## nitrogen-doped HfO2, monoclinic P21/c polymorph, 9.38% anion-site substitution, 4.69% of O sites vacant as compensation, Hf32O55N6 cell at its equilibrium lattice parameters
DFT (LDA) results
remark: not checked against measurements
shortest lattice parameter of the pseudocubic cell: 5.066 Å
intermediate pseudo-cubic cell parameter: 5.113 Å
longest edge of the pseudocubic cell: 5.220 Å